Computed values

baddeleyite (zirconia), silicon substituting for zirconium complexed with silicon substituting for zirconium, charge -1, spin 1/2, about C1 symmetry, nucleus: Zr with 7 O at 2.03 to 2.31 Å, 5.79 Å from the atom with the most spin | DD-PBE0 on HSE06 geometries (remark: hardly checked against measurements for such a metal; this charge is never the stable one; the orbital term is left out, and may be large; the isotropic part lacks core polarization) | axial ⁹¹Zr hyperfine coupling b (A∥ = a + 2b) 0.59 MHz
HfZrO4 (Pc), C on O's site next to Mg on Hf's site, polar orthorhombic phase, Hf and Zr in alternate (001) planes, charge -1, spin 1/2, on the O site with 2 Hf and 1 Zr at a mean 2.11 Å, about C1 symmetry, nucleus: Zr with 6 O at 2.06 to 2.44 Å and 1 C at 2.31 Å, 2.31 Å from the atom with the most spin | r2SCAN on HSE06 geometries (remark: the isotropic part lacks core polarization; in a test radical the isotropic part was over 25% off the all-electron value) | axial ⁹¹Zr hyperfine coupling b (A∥ = a + 2b) -4.45 MHz